Computed values

[HSE06 (partly with r²SCAN force constants) + T-matrix and Boltzmann transport] alpha-BeO, hafnium at the beryllium position, charge +2, defect conc. 1E20 cm-3, w/o free-carrier scattering (remark: the same calculation in r2SCAN missed its lab check on dopants that give free carriers; rough, as a distortion around the defect is nearly unstable): mean phonon-defect scattering rate at 3 THz (mass perturbation only) = 150 ns⁻¹, mean phonon-defect scattering rate at 4 THz (mass perturbation only) = 710 ns⁻¹, mean phonon-defect scattering rate at 6 THz (mass perturbation only) = 80 ns⁻¹, mean phonon-defect scattering rate at 8 THz (mass perturbation only) = 48 ns⁻¹, mean phonon-defect scattering rate at 12 THz (mass perturbation only) = 47 ns⁻¹, mean phonon-defect scattering rate at 16 THz (mass perturbation only) = 66 ns⁻¹